Compound; Symmetry; Case; Theory; Remark; Result
a free-standing (001) film of 4 cation layers cut from monoclinic (P21/c) HfO2; -; with 2 × (O replaced by 2 F) on each face per 26 Å² cell; HSE06 on r²SCAN+rVV10 geometries; "not checked against measurements; the k-mesh can miss a band edge"; electron affinity from the bulk CBM, averaged over both surfaces 4.70 eV
BP; F-43m; Si replacing B at the coherent twin interface with (111) twin plane, rotational twin, charge state +1; HSE06 on r²SCAN geometries (VASP); "not checked against measurements; uncertain by about 0.005 eV from the potential step across the fault"; dopant segregation energy at the site closest to the fault plane, taken from the side of the polar fault with the lower dopant energy, negative values meaning segregation is favored -0.043 eV
Nb–Hf pair (neutral atoms, isolated); -; lowest electronic state found, positive when Hf carries the partial positive charge; scalar-relativistic r²SCAN; -; "dipole moment function μ(R) at R = 0.35 Å 2.28 D; dipole moment function μ(R) at R = 0.4 Å 0.51 D; dipole moment function μ(R) at R = 0.45 Å -1.49 D; dipole moment function μ(R) at R = 0.5 Å -0.32 D; dipole moment function μ(R) at R = 0.6 Å 0.52 D; dipole moment function μ(R) at R = 0.7 Å 0.49 D"
α-Al2O3; R-3c; P_{O} center, total spin moment of 0 μB in the +1 charge state and 1 μB in the 0 charge state; DD-r²SCAN; "a lower electronic state was found; one vibration describes it poorly; such barriers missed their lab check, and real ones can be far lower"; "classical barrier to electron trapping by the defect in charge state +1, from configuration-coordinate curves 1.02 eV; E_b (Marcus), electron capture, q = +1 0.69 eV"
Ru4Si3; Pnma; -; rev-vdW-DF2; -; formation energy -0.49 eV/atom
the aqueous cleavage of the Y-O bond of YF2(H2O)-OY(OH)2(H2O) (a cluster model of Y2O3) by HF2⁻; -; 3 further explicit waters, etchant at 1 mol/L, a path on which the metal first binds the new group; ωB97M-V/SMD//B3LYP-D4; "this method missed its lab check; in ωB97M-V/SMD it lies below a neighboring minimum, so is no barrier from that side; includes the metal's uptake of water; the metal may hold too few waters; forms with a further bridge, which can be much lower, were left out"; G(TS3, Y-O breaking) − ΣG(isolated reactants) at 25 °C -104.2 kJ mol⁻¹
the reaction cyclo[C(CH2)CCCHCH]* → CH2C(C)CHCHC* on Sc/Si-terminated ScSi(010) (axes c < a < b); -; -; r²SCAN+rVV10//rev-vdW-DF2; not checked against measurements; energy of reaction with all species adsorbed separately 0.53 eV
amorphous indium gallium zinc oxide with an atomic ratio of In:Ga:Zn = 3:2:1; -; "O atom (bonded to 1 In, 2 Ga and 1 Zn; to 1 In and 2 Ga without the defect; 2.99 Å from the defect) at an O vacancy holding one H (charge -1; as H on metal; the missing O was bonded to 2 In and 1 Zn; nearest metals In at 2.0 Å, Zn at 2.3 Å, In at 2.5 Å, Ga at 2.8 Å and Ga at 3.4 Å)"; HSE06 on r²SCAN geometries; "such values missed their lab check; a learned potential made the glass; it may ionize in a larger cell; metals trap two of the electrons, and in HSE06 such forms are almost never as stable as charge +1"; ¹⁷O quadrupolar coupling constant C_Q 2.51 MHz